Calculated properties

tetragonal Ir3PtAl4 [P4/mmm, no. 123], neutral vacancy on the Pt sublattice (V_{Pt}), calculated in a cell of 32 atoms by r²SCAN -> density of states within about 0.4 eV of the Fermi level 0.200 states/eV per atom
tetragonal Sr3YZn4 [P4/mmm, no. 123] by r2SCAN+D3(BJ)-ATM -> density of states within about 0.2 eV of the Fermi level 0.673 states/eV per atom